According to rev-vdW-DF2, orthorhombic NbTa₅ (space group Cmmm) has a density of states within about 0.2 eV of the Fermi level of 1.361 states/eV per atom.